Simulation summary

1. a-SiO2 (4.1 OH/nm²), reaction [C4H12NSi]* + Mo(PhEt)2 → [C4H12NSi]Mo(PhEt)* + PhEt (Mo(PhEt)2 = bis(ethylbenzene)molybdenum) at a full inhibitor layer of bis(dimethylamino)dimethylsilane (bound by SiMe2(NMe2)2 + H* → SiC4H12N* + C2H7N; 2.1 per nm²), less one molecule per cell,, surface cell area 1.45 nm², p = 10 Pa: transition-state theory on ωB97M-V//r²SCAN+rVV10 (remark: not checked against measurements; a lower path may exist; from a constrained structure, not a true saddle; one patch of a glass that a learned potential made; the reference layer relaxed to a lower form; the slab has a lower form; with estimated vibrations) log10 of the net rate per site in s⁻¹, ignoring competing reactions (150 °C) -22.0, log10 of the net rate per site in s⁻¹, ignoring competing reactions (250 °C) -18.1, log10 of the net rate per site in s⁻¹, ignoring competing reactions (350 °C) -15.5
2. a-Si3N4 slab terminated by NH2 (4.3 nm⁻²) and NH (4.3 nm⁻²), reaction N-H* + Hf(MeCp)2Me(OMe) → N-Hf(MeCp)2Me* + MeOH (Hf(MeCp)2Me(OMe) = methoxo(methyl)bis(methylcyclopentadienyl)hafnium), surface cell area 1.16 nm², p = 10 Pa: transition-state theory on rev-vdW-DF2//r²SCAN+rVV10 (remark: this method missed its lab check on sticking probabilities; its edge-sharing tetrahedra may be unusually reactive; one patch of a glass that a learned potential made; the slab has a lower form) log10 of the net rate per site in s⁻¹, ignoring competing reactions (150 °C) -6.2, log10 of the net rate per site in s⁻¹, ignoring competing reactions (250 °C) -6.0, log10 of the net rate per site in s⁻¹, ignoring competing reactions (350 °C) -5.9, log10 of the net rate per site in s⁻¹, ignoring competing reactions (450 °C) -5.7
3. bare Ru(0001), reaction Hf(NMe2)4 → Hf(NMe2)3* + NMe2* (Hf(NMe2)4 = tetrakis(dimethylamido)hafnium) at a full inhibitor layer of bis(dimethylamino)dimethylsilane (bound by SiMe2(NMe2)2 → SiC6H17N2* + ½ H2; 1.9 per nm²), 1.57 nm² cell, gas at 10 Pa: transition-state theory on optB88-vdW//r²SCAN+rVV10 (remark: not checked against measurements; from a constrained structure, not a true saddle; the final products' energy is unknown; the inhibitors move aside, over an unknown barrier; with estimated vibrations) log10 of the net rate per site in s⁻¹, ignoring competing reactions (150 °C) -26.6, log10 of the net rate per site in s⁻¹, ignoring competing reactions (250 °C) -22.8, log10 of the net rate per site in s⁻¹, ignoring competing reactions (350 °C) -20.2